Computed values

- ruthenium tantalum oxide RuTaO5 (space group No. 9): r²SCAN+rVV10 calculated density 7.66 g/cc, E_hull (compound itself excluded from the hull) 37 meV atom⁻¹, cohesive energy Ec 6.25 eV atom⁻¹